Simulation summary

formula; space group; system; functional; remark; result; measured
Cu2SnCl4; I422; -; HSE06; -; calculated E_gap 2.05 eV; -
Tl2CaF4; I4/mmm; (001) surface; r2SCAN+rVV10; -; IP 5.79 eV; -
CsHgSbSe3; P21/c; -; the study of doping limits (r2SCAN+rVV10, against HSE06's band edges); -; n-type pinning energy below the CBM 0.36 eV; -
ZrGe2N4; P-3m1; -; HSE06; -; calculated lowest direct bandgap 2.59 eV; -
TiNbPt6; P-6m2; ISPIN = 1; r2SCAN; -; average volume per atom 15.4 Å3/atom; -
crystal of Cu2O grown at anion share 0.8 and a temperature of 750 °C, with lithium doping of 10^16.6 per cm³; -; -; HSE06 defect energies with PBEsol corrections; a lower limit; log10 concentration at the solubility limit (at./cm³) 21.50; -
Hf2RhAl3; R-3m; -; r2SCAN+rVV10; -; average volume per atom 16.5 Å3/atom; -
Hg3Te2Br2; I213; -; HSE06; -; calculated lowest direct bandgap 2.66 eV; band gap = 2.7 eV (cubic)
Ba3BiBO3; P63/mmc; (11-28) surface; r2SCAN+rVV10; -; surface energy 0.76 J m-2; -
Ba3Tb8HgPd4O20; I4/m; -; r2SCAN; 4f moments left out; magnetization M 0.00 μ_B/atom; -
AcCuAlSi2; I4mm; -; r2SCAN; -; magnetization M 0.00 μ_B/atom; -
Ba4Zn2SiSb3; Cm; (100) surface; PET-MAD; -; "energy of the NH3 dissociation transition state, optimised and evaluated with a machine-learned interatomic potential 0.45 eV; machine learning force field (MLFF) energy of nondissociative NH3 adsorption at MLFF-relaxed geometries -0.55 eV; machine-learned force field (MLFF) energy of side-by-side NH3 dissociation products at MLFF-optimized geometries -0.81 eV"; -